* the product complex of the gas-phase ligand exchange TaBr5 + Al(C2H5)3 → Ta(C2H5)Br4 + Al(C2H5)2Br, singlet: ωB97M-V//ωB97X-D3(BJ) (remark: not checked against measurements) enthalpy at 298 K relative to the separated reactants -132.6 kJ/mol
* reactant complex of the gas-phase protolysis MnCp2 + N2H4 → Mn(NH2NH)Cp + CpH, sextet: ωB97M-V//ωB97X-D3(BJ) (remark: not checked against measurements; a ground state's spin is unsure) enthalpy at 298 K relative to the separated reactants -44.6 kJ/mol
* post-reactive complex for MoOCl₃ + Al(CH₃)₃ → MoO(CH₃)Cl₂ + Al(CH₃)₂Cl (ligand exchange, gas phase), spin multiplicity 2: ωB97M-V//ωB97X-D3(BJ) (remark: not checked against measurements) enthalpy at 298 K relative to the separated reactants -186.4 kJ/mol
* reactant complex for gas-phase oxidative addition of NH₃ to Ru(CO)₄ to give RuH(NH₂)(CO)₄, in the singlet electronic state: PW6B95-D3(BJ)//ωB97X-D3(BJ) (remark: not checked against measurements) enthalpy at 298 K relative to the separated reactants -79.5 kJ/mol